Computed values

At the r²SCAN+rVV10 level, a neutral N atom on Ge's site in clean Ge(001)-2×1 (1.28 nm² cell) shows a mean nitrogen–host bond length in the ninth atomic layer of 2.13 Å.